{"compound": "PdPt4Au", "space_group": "P4/mmm", "method": "r²SCAN", "formation energy [eV/atom]": 0.02}
{"compound": "monoclinic intermetallic CaCrAl₁₁", "space_group": "C2/m, #12", "method": "r²SCAN", "volume [Å³/atom]": 17.0}